Calculated properties

Crystal & Space group & Theory & Remark & Energy of mixing from Sr2BaBN3 and Pb2BaBN3 in the P4/mmm structure [meV/atom] \\
\hline
SrPbBaBN3 & I4/mmm & PET-MAD-S 1.6 (machine-learned potential) & doubtful: the cell and its end members may not have kept one structure & -14.55 \\